## ZrCoSi in Pnma, (100) surface, ending in 2 Zr over Co and, on the other side, ending in Co over Si
DFT-r2SCAN results
mean surface energy: 2.42 J/m²
mean tensile surface stress averaged over directions: 2.1 N/m